Simulation summary

## Cd3STe2(11-20) surface (space group P3m1), 4.4 Å thick
HSE06 results
ionization energy: 6.1 eV

## pyrite-type GeN2 (space group Pa-3), (001) surface, 9.4 Å film
PBEsol results
ionization energy: 5.0 eV

## SnGe2SeTe2(010) surface (space group Cm), 8.4 Å thick
LAK results
ionization energy: 4.4 eV

## YScN2(110) surface (space group I4_1/amd), 9.9 Å thick
PBEsol results
ionization energy: 3.1 eV

## Ba2AgSbO6(100) surface (space group I4/m), 8.4 Å thick
MS0 results
ionization energy: 5.7 eV

## SrSn2Se3(10-10) surface (space group P-3m1), 3.7 Å thick
HSEsol results
ionization energy: 5.0 eV

## NiO2 (space group P6_3mc), atomically thin sheet, 2-layer
r2SCAN+rVV10 results
ionization energy: 8.5 eV

## Rb2CuAuCl2Br4(100) surface (space group I4/mmm), 3.7 Å thick
HISS results
ionization energy: 7.0 eV